First-principles data

chalcopyrite BeCN2 [I-42d, No. 122]
functional: derived from diffusion Monte Carlo on cohesion (with LDA's fixed nodes) and from the RPA on formation and cohesion (on r2SCAN's orbitals)
shortfall of the RPA's cohesive energy: 0.22 eV per atom